First-principles data

Within HSE06, the fluorine-phosphorus pair (F$_\text{N}$–P$_\text{N}$) in wurtzite GaN (charge +1, spin 1/2, about C1 symmetry, nucleus: P with 4 Ga at 2.22 to 2.25 Å, part of the defect, 2.23 Å from the atom with the most spin) (remark: this charge is never the stable one; the isotropic part lacks core polarization) is found to have a smallest-magnitude principal value of the ³¹P hyperfine tensor of 21.8 MHz, a ³¹P principal hyperfine coupling constant (intermediate in magnitude) of 23.1 MHz and a ³¹P principal hyperfine coupling constant (largest in magnitude) of 50.5 MHz.

Within spin-polarized r²SCAN+rVV10 on geometries relaxed without spin, a shorted FeCAP made of (001)-oriented Pca21 Hf$_{0.5}$Zr$_{0.5}$O$_2$ and (111)-oriented, titanium-terminated TiN electrodes (8 cation planes thick, ordered alloy, rock-salt TiN strained to fit the film, abrupt single-domain model, polarization counted from cubic fluorite, with 1/2 O removed and 1/2 F added for each outermost cation at its top interface, polarized toward the top interface) (remark: not checked against measurements; the reference film became distorted at an interface; includes any change in the interface's reconstruction) is found to have an energy change from the stoichiometric interface (relative to O2 and F2 at 0 K, uncorrected) of 0.66 eV per O replaced.

Within BEEF-vdW on rescaled rev-vdW-DF2 geometries, substitutional Ag replacing one Si atom at a depth of 0.6 Å beneath the Si-terminated hexagonal MoSi$_2$(10$\bar{1}$1) surface (remark: the same calculation in rev-vdW-DF2 missed its lab check on pure metals) is found to have a substitution energy of Ag for Si relative to bulk Ag and bulk Si of 0.86 eV and an E$_{segr}$ from a like site at 4.5 Å depth to this site (negative if exothermic) of -1.88 eV.

The band of the symmetric Pt-O stretch of O bonded to three Pt (one mode per cell) at the reacting site after the step MoO2Cl2 → MoOCl2* + O* on adsorbate-free Pt(111) (1.1 nm² cell) was studied in r²SCAN+rVV10 (remark: such values missed their lab check in r2SCAN+rVV10; the product may have lower forms), where its harmonic frequency ω equals 454 cm-1.

An In atom (bonded to 5 O and 1 H; to 6 O without the defect; 2.04 Å from the defect) at an O vacancy holding one H (charge +1; as H on metal; the missing O was bonded to 2 In and 2 Zn; nearest metals Zn at 1.7 Å, In at 2.2 Å, In at 2.5 Å, Zn at 2.7 Å and Ga at 3.2 Å) in amorphous In-Ga-Zn oxide (In:Ga:Zn = 1:1:2) was studied in HSE06 on r²SCAN geometries (remark: such values missed their lab check, which had only other elements; a learned potential made the glass; the sign means little, as η is near 1), where its indium-115 quadrupolar coupling C_Q equals 222 MHz.

Within ωB97M-V//ωB97X-D3(BJ), the gas-phase dissociation FeCpEt(CO)2⁻ → FeCp(CO)2⁻ + C2H5 (remark: not checked against measurements; the double hybrid and the other functionals disagree) is found to have a fragmentation energy at 0 K of 0.90 eV.

The ligand transfer F* + SiCl3(CH3) → Cl* + SiFCl2(CH3), which hands Cl to a top Ga atom (originally bonded to 5 F) on five-coordinate site of GaF$_3$(01$\bar{1}$2) (2.01 nm² cell) was studied in r²SCAN+rVV10 (remark: not checked against measurements; the ligand ends on another atom), where its ΔE$_r$ from the lowest-energy bound state found to the separated products equals 0.89 eV.

Within HSE06 on r²SCAN geometries, a Zn atom (bonded to 4 O; 3.98 Å from the defect) at an O vacancy holding one H (charge +1; as H on metal; the missing O was bonded to 3 In and 1 Zn; nearest metals Zn at 2.0 Å, In at 2.3 Å, In at 2.4 Å, In at 2.8 Å and In at 2.8 Å) in amorphous In-Ga-Zn oxide (In:Ga:Zn = 5:1:6) (remark: such values missed their lab check; a learned potential made the glass) is found to have a ⁶⁷Zn quadrupole coupling C_Q (eQV_zz/h) of -13.2 MHz.